Calculated properties

Compound  Space group  System  Theory  Result
PbPtBr6  C2/c  Sb at the Pt position (Sb_Pt)  the study of a defect (r2SCAN+rVV10, against HSE06's band edges)  ΔE_f of the defect at midgap under optimal growth conditions for its formation 0.50 eV
La3BiO6  R-3  (0001) facet  HSE06, as a correction to r2SCAN  E_vac − E_C (HSE06) 0.19 eV; HSE06 E_vac − E_VBM at the most stable surface 4.05 eV
Sr5Ta4O15  P-3m1  -  r2SCAN+rVV10  incompressibility 141 GPa
Sc3Cu4Si4  Immm  (001) facet  r²SCAN  γ_surf 1.8 J/m^2